Computed values

## Ruddlesden-Popper TiSr2O4, [110]–[001] shear strain: +3%
HSE06 results
mean nearest-neighbour (NN) spacing: 2.107 Å
minimum distance from Ti to its nearest neighbors: 1.942 Å
maximum first-shell bond length around titanium: 1.975 Å

## tetragonal Ta-Ru compound TaRu8 (I4/mmm), +1% uniaxial deformation along [001], cell otherwise fixed
r2SCAN results
mean nearest-neighbour (NN) spacing: 2.650 Å
minimum distance from Ta to its nearest neighbors: 2.752 Å
maximum first-shell bond length around tantalum: 2.771 Å

## orthorhombic Mn-Pd compound MnPd11 (Immm), +1.6% biaxial (001) strain at constant perpendicular cell length
PBEsol results
remark: not the ground state
mean nearest-neighbour (NN) spacing: 2.729 Å
minimum distance from Pd to its nearest neighbors: 2.718 Å
maximum first-shell bond length around palladium: 2.808 Å

## monoclinic Ni4TiZrHfAs3P (Pm), +2% biaxial (001) strain at constant perpendicular cell length
r2SCAN results
mean nearest-neighbour (NN) spacing: 2.440 Å
minimum distance from As to its nearest neighbors: 2.383 Å
maximum first-shell bond length around arsenic: 2.801 Å